First-principles data

With r²SCAN+rVV10, we obtain for amorphous Zr86Hf14 oxide (remark: a learned potential made the glass) an optical relative permittivity ε_opt of 4.74 and a static dielectric constant (electronic + ionic) of 23.3. Calculations on a-(Ga2O3)0.45(In2O3)0.217(ZnO)0.333 with r²SCAN+rVV10 (remark: a learned potential made the glass; this method failed its lab check; its conductivities tend to be low) yield a 100 K thermal conductivity by the Allen-Feldman (AF) method of 0.456 W/(m K), a 150 K thermal conductivity by the Allen-Feldman (AF) method of 0.595 W/(m K), a 200 K thermal conductivity by the Allen-Feldman (AF) method of 0.687 W/(m K), a 250 K thermal conductivity by the Allen-Feldman (AF) method of 0.750 W/(m K), a 400 K thermal conductivity by the Allen-Feldman (AF) method of 0.848 W/(m K) and a 500 K thermal conductivity by the Allen-Feldman (AF) method of 0.878 W/(m K). With r²SCAN+rVV10, we obtain for amorphous 69.9HfO2·22.7Ta2O5·7.4ZrO2 (remark: a learned potential made the glass) a ρ of 8.43 g/cm³. With r²SCAN+rVV10, we obtain for a-Ge18As42Te40 (remark: a learned potential made the glass; this method failed its lab check; its conductivities tend to be low) a κAF at 300 K of 0.136 W/(m K) and a thermal diffusivity coefficient at 300 K of 0.105 mm²/s. With r²SCAN+rVV10, we obtain for amorphous 75.4SiO2·9.3P2O5·15.3CaO (remark: a learned potential made the glass) a ρ of 2.45 g/cm³. Calculations on a-Ca59Zr20Mg16P5 with r2SCAN meta-GGA (remark: a learned potential made the glass; the alloy has partly unmixed) yield a harmonic lattice specific heat CV at 100 K of 0.384 J/g·K, a harmonic lattice specific heat CV at 150 K of 0.452 J/g·K, a harmonic lattice specific heat CV at 200 K of 0.482 J/g·K, a harmonic lattice specific heat CV at 250 K of 0.497 J/g·K, a harmonic lattice specific heat CV at 300 K of 0.506 J/g·K and a harmonic lattice specific heat CV at 400 K of 0.515 J/g·K. Calculations on Tl on Ti's site in amorphous TiO2 (mean over sites) with HSE06 hybrid DFT (remark: this method failed its lab check; a learned potential made the glass) yield a Hubbard correlation energy U_eff of the center with charge -2 of -1.08 eV. Calculations on a-Ge21Te50Se29 with r²SCAN+rVV10 (remark: a learned potential made the glass; this method failed its lab check; its conductivities tend to be low) yield a 100 K thermal conductivity by the Allen-Feldman (AF) method of 0.118 W/(m K), a 150 K thermal conductivity by the Allen-Feldman (AF) method of 0.123 W/(m K), a 200 K thermal conductivity by the Allen-Feldman (AF) method of 0.125 W/(m K), a 250 K thermal conductivity by the Allen-Feldman (AF) method of 0.126 W/(m K), a 400 K thermal conductivity by the Allen-Feldman (AF) method of 0.127 W/(m K) and a 500 K thermal conductivity by the Allen-Feldman (AF) method of 0.127 W/(m K). With r²SCAN+rVV10, we obtain for a-Hf0.51La0.37Zr0.12O0.797N0.679 (remark: a learned potential made the glass) a ρ of 7.88 g/cm³. With r²SCAN with HSE06's shift, we obtain for a-As30Te31Se39 (remark: a learned potential made the glass; this method failed a lab check: Tauc gap, between like materials) a computed optical gap E_opt from Tauc extrapolation of 1.011 eV. Calculations on a-(SiO2)0.974(Al2O3)0.026 with r2SCAN meta-GGA (remark: a learned potential made the glass) yield a total dielectric constant (electronic + ionic) of 3.977. Calculations on amorphous Si–Ti–Y–O–N (30.8 at.% Si, 3.7 at.% Ti, 2.2 at.% Y, 45.6 at.% O and 17.7 at.% N) with HSE06 hybrid DFT (remark: a learned potential made the glass) yield a computed energy gap including band tails of 2.905 eV. With r²SCAN+rVV10, we obtain for a-Ge9As24Sb21Se46 (remark: a learned potential made the glass) a ⟨Z*⟩ of As of 0.28 e, a ⟨Z*⟩ of Ge of 2.34 e, a ⟨Z*⟩ of Sb of 2.45 e and a ⟨Z*⟩ of Se of -1.70 e. With r²SCAN+rVV10, we obtain for amorphous 63Al2O3·31.9MgO·5La2O3 (remark: a learned potential made the glass) a Cahill-Pohl minimum thermal conductivity at 300 K of 1.3 W/(m K), a Cahill-Pohl lower limit to the thermal conductivity at high T of 1.7 W/(m K), a vL of 7.43 km s⁻¹ and a transverse sound velocity of 4.04 km s⁻¹. Calculations on amorphous Si50H40N10 at 1.798 g/cm³ with r²SCAN+rVV10 (remark: a learned potential made the glass; the alloy has partly unmixed) yield a harmonic lattice specific heat CV at 500 K of 1.16 J/g·K and a harmonic lattice specific heat CV at 600 K of 1.23 J/g·K. With r²SCAN+rVV10, we obtain for amorphous Sn60Mg24Ge16 oxide (remark: a learned potential made the glass) a harmonic lattice specific heat CV at 100 K of 0.172 J/g·K, a harmonic lattice specific heat CV at 150 K of 0.265 J/g·K, a harmonic lattice specific heat CV at 200 K of 0.339 J/g·K, a harmonic lattice specific heat CV at 250 K of 0.395 J/g·K, a harmonic lattice specific heat CV at 300 K of 0.437 J/g·K and a harmonic lattice specific heat CV at 400 K of 0.490 J/g·K.